Simulation summary

Q: What does HSE06 on r²SCAN geometries give for an O atom (bonded to 1 In, 1 Ga and 2 Zn; 2.63 Å from the defect) at interstitial H (charge +1; as a hydroxyl; nearest metals Ga at 2.5 Å, In at 2.5 Å, In at 2.6 Å, Ga at 2.7 Å and In at 2.8 Å) in a-InGaZnO (In:Ga:Zn = 4:2:3) (remark: such values missed their lab check; a learned potential made the glass)?
A: The NQCC C_Q for ¹⁷O is 1.54 MHz.

Q: What does r²SCAN give for an O atom (neighbours Ga at 1.81 Å (which has 4 O), In at 2.06 Å (6 O), In at 2.30 Å (6 O); 2.9 Å from the defect) at an O vacancy (charge 0; the missing O was bonded to 1 In and 2 Ga; nearest metals Ga at 1.6 Å, In at 2.2 Å, Ga at 3.1 Å, Ga at 3.7 Å and In at 3.8 Å) in amorphous In-Ga oxide (In:Ga = 1:1) (remark: such values missed their lab check; a learned potential made the glass)?
A: The NQCC C_Q for ¹⁷O is 5.74 MHz and the quadrupolar asymmetry parameter ηQ is 0.60.

Q: What does LAK on r²SCAN geometries give for an O atom (bonded to 1 In and 2 Ga; to 1 In, 2 Ga and 1 Zn without the defect; 3.49 Å from the defect) at an O vacancy (charge +2; the missing O was bonded to 2 In and 1 Ga; nearest metals In at 2.5 Å, Ga at 3.0 Å, In at 3.0 Å, Zn at 3.1 Å and In at 3.3 Å) in low-density amorphous InGaZnO4 (5.53 g/cm³) (remark: such values missed their lab check; a learned potential made the glass)?
A: The NQCC C_Q for ¹⁷O is 3.46 MHz.

Q: What does HSE06 on r²SCAN geometries give for an O atom (bonded to 3 Ga; 2.81 Å from the defect) at interstitial H (charge -1; as H on metal; nearest metals Ga at 1.5 Å, Ga at 2.9 Å, Ga at 2.9 Å, Ga at 3.0 Å and Ga at 3.0 Å) in glassy Ga2O3 (remark: such values missed their lab check; a learned potential made the glass; usually not the lowest form at this charge; includes a lasting rearrangement of the glass)?
A: The NQCC C_Q for ¹⁷O is 6.21 MHz.

Q: What does r²SCAN with semicore states give for an O atom (bonded to 2 In and 1 Zn at 1.93 to 2.24 Å) in amorphous In-Zn oxide (In:Zn = 2:1) (defect-free, quenched sample 2) (remark: such values missed their lab check; a learned potential made the glass)?
A: The NQCC C_Q for ¹⁷O is 5.29 MHz.

Task: estimate the HSE06 on r²SCAN geometries result for an O atom (bonded to 2 In and 1 Zn; to 2 In and 2 Zn without the defect; 2.23 Å from the defect) at an O vacancy (charge +2; the missing O was bonded to 2 In and 2 Zn; nearest metals Zn at 1.8 Å, Zn at 2.4 Å, In at 2.6 Å, Zn at 2.6 Å and In at 2.7 Å) in a-In-Zn-O (cation ratio In:Zn = 1:3) (remark: such values missed their lab check; a learned potential made the glass).
Answer: NQCC C_Q for ¹⁷O 4.53 MHz

Q: What does HSE06 on r²SCAN geometries give for an O atom (bonded to 2 In and 1 Ga; 3.39 Å from the defect) at an O vacancy (charge +2; the missing O was bonded to 1 In and 3 Zn; nearest metals Zn at 2.2 Å, In at 2.3 Å, Zn at 2.5 Å, Zn at 2.5 Å and Zn at 3.4 Å) in a-InGaZnO (In:Ga:Zn = 3:1:2) (remark: such values missed their lab check; a learned potential made the glass)?
A: The NQCC C_Q for ¹⁷O is 5.35 MHz.

Task: estimate the HSE06 on r²SCAN geometries result for an O atom (bonded to 1 In, 1 Ga and 1 Zn at 1.83 to 2.05 Å) in a-InGaZnO (In:Ga:Zn = 1:2:1) (quenched sample no. 2, free of defects) (remark: such values missed their lab check; a learned potential made the glass).
Answer: NQCC C_Q for ¹⁷O 4.47 MHz